DFT results

bare Ru(0001) surface, surface Ru atom (bonded to 9 Ru, and to F of the adsorbate; level with the adsorbate-free surface's top heavy atom; one of 2 alike) beside intact adsorbed hexafluorobutadiene, coverage 0.99 per nm² by r2SCAN on r2SCAN+rVV10 geometries -> atoms-in-molecules (AIM) charge on Ru in the ground state 0.09 e, QTAIM charge of Ru in the presence of the core hole, including the hole's charge -0.19 e, max–min spread in initial-state Ru 3d5/2 chemical shifts among like atoms 0.09 eV
bare RuAl(110), surface Ru atom (bonded to H, 6 Al and 4 Ru, and to C of the adsorbate; level with the adsorbate-free surface's top heavy atom; one of 4 alike) beside intact adsorbed Ta(NMe2)5, coverage 1.00 per nm² by r2SCAN on r2SCAN+rVV10 geometries (remark: at best metastable, as a reacted form is lower) -> atoms-in-molecules (AIM) charge on Ru in the ground state -1.71 e, QTAIM charge of Ru in the presence of the core hole, including the hole's charge -1.54 e